DFT results

When CdAg (space group P4/mmm) is calculated with DFT (PBE), the computed band gap E_g is 0.00 eV. Experiment gives CdAg (Pm-3m) a band gap of 0 eV (metallic, no gap).

We ran PET-OMat-S (machine-learned potential) on Nb2W2Mo (space group Cm) (-1.5% biaxial strain in the (001) plane) and found that its strain energy per atom is 6.833 meV atom⁻¹ and its ⟨σ_∥⟩ (tension positive) is -4.350 GPa.

When Cr3Si-type AlNb3 ([110] axis strained uniaxially by +1%) is calculated with PET-OMat-S (machine-learned potential), the strain energy per atom is 0.585 meV atom⁻¹ and the uniaxial tensile stress (negative in compression) is 0.999 GPa.

When Ge2N2O (space group Cmc21) ((001) plane strained biaxially by +1.6%, remaining dimensions unchanged) is calculated with HSE06@PBE, the computed band gap E_g is 4.09 eV.

We ran DFT (PBE) on Ni3Co4Fe7 (space group P4/mmm) ([001] axis strained uniaxially by +1%) and found that its net magnetization is 1.99 μB per atom.

We ran DFT (PBE) on AlGaO3 (space group R3c) ((0001) biaxial strain, ε = -1%) and found that its effective mass of electrons is 0.35 m0.

We ran hybrid DFT (HSE06) on GaInS2 (space group P-6m2) ((0001) biaxial strain, ε = +2%) and found that its computed band gap E_g is 1.54 eV.

When Sb5As3 (space group R3m) is calculated with PET-OMAD-S (machine-learned potential), the enthalpy of formation is 0.01 eV/atom.